DFT results

compound & symmetry & system & method & remark & Bader charge of the Ge atom (defect charge +2) [e] \\
\hline
ordered PbZr₀.₅Ti₀.₅O₃ & #160 & substitutional germanium on the titanium site (GeTi) & r2SCAN meta-GGA & this charge state isn't settled & 2.56 \\